compound & system & theory & remark & ¹¹⁵In quadrupolar coupling constant C_Q [MHz] \\
\hline
amorphous InGaZnO4 of low density (4.75 g/cm³) & In atom (bonded to 5 O at 2.09 to 2.16 Å), defect-free, quenched sample 5 & LAK on r2SCAN geometries & such values missed their lab check, which had only other elements; a learned potential made the glass & 322 \\